normal As–As bond plus one extra O atom near the interface of Al2O3 with As-terminated In0.5Ga0.5As(001), depth 1.2 Å in the In0.5Ga0.5As, upper As-terminated (001) face against Al2O3, interface 1 by TASK (remark: one site in one model; one charge is only metastable; includes a wider rearrangement of the stack; the same calculation in HSE06 missed its lab check) → +1/0 trap level above the In0.5Ga0.5As valence band edge -0.10 eV